Calculated properties

an O vacancy with 2 F atoms added near the interface between orthorhombic HfO$_2$(100) and amorphous SiO$_2$ (depth into orthorhombic HfO$_2$ from interface 1: 0.7 Å) was studied in HSE06 (remark: one site in one model; a metastable level; this method missed its lab check), where its E$_t$ − E$_V$ (-1/-2, o-HfO$_2$) equals 5.39 eV.